Calculated properties

| Formula | Case | Theory | W–O separation at the saddle point for the bond that forms [Å] | F–Cu separation at the saddle point for the bond that forms [Å] | W–F separation at the saddle point for the bond that breaks [Å] | Minimum possible magnitude of the transition state's imaginary frequency [cm⁻¹] |
|---|---|---|---|---|---|---|
| OH-covered Cu₂O(100) (5.6 bridging OH per nm²), a model for native Cu oxide | reaction WF6 → WF5* + F* (with one of the surface's OH pulled off it and onto the W in the product's settled form, so that the unit has no bond to the surface), 1.43 nm² of surface per supercell | r2SCAN+rVV10 | 1.97 | 1.85 | 2.74 | 75 |